Within HSE06, GaAl$_{2}$Bi$_{3}$ (Pmn2$_{1}$) (lattice fixed to that of GaAl$_{2}$Sb$_{3}$) is found to have a theoretical bandgap energy of 0.37 eV.